[rev-vdW-DF2] trigonal SnZrCl6 (P-31m, no. 162): average electron effective mass = 2.26 m_0
[PW91] orthorhombic TaPb2YO6 (Amm2, no. 38), +4.5% uniaxial strain along [010], other dimensions held: hole effective mass (harmonic mean over directions) = 0.800 m_0, E_strain = 12.77 meV atom⁻¹, uniaxial stress (tension positive) = 5.387 GPa
[DFT-PBE] monoclinic MnLiO2 (P2/c, no. 13), at 6 GPa: net magnetic moment μ = 0.00 μ_B/atom
[PET-OMAD-S (machine-learned potential)] rhombohedral Mg4SSeTe2 (R3m, no. 160): heat of formation = -1.03 eV per atom
[GW (G0W0@PBE)] cubic PbTiO3 (Pm-3m): computed electronic band gap = 3.06 eV
[DFT-PBE] tetragonal ZrTiSr2O6 (P4/mmm, no. 123): cell volume per atom = 13.6 A^3/atom
[AM05] hexagonal Pt2Ge (P63/mmc, no. 194) (remark: doubtful: the k-mesh, or the interpolation on it, may be too coarse): density of states within about 0.2 eV of the Fermi energy = 0.573 states/eV per atom
[DFT-PBEsol] rhombohedral Al6GaP7 (R3m, no. 160), +3% uniaxial strain along [1-100], other dimensions held: E_strain = 8.673 meV atom⁻¹, uniaxial stress (tension positive) = 4.513 GPa
[PET-OMat-S (machine-learned potential)] hexagonal Co6YCeB4 (P6/mmm, no. 191): elastic modulus C44 = 119.2 GPa
[rev-vdW-DF2] trigonal WSSe (P3m1, no. 156), +0.8% biaxial strain in the (0001) plane: cell volume per atom = 19.7 A^3/atom
[AM05] cubic LaCd4Ba (F-43m, no. 216): density of states within about 0.2 eV of the Fermi energy = 0.677 states/eV per atom
[rSCAN] brookite (TiO2): computed electronic band gap = 2.84 eV [measured: band gap 3.2 eV (brookite)]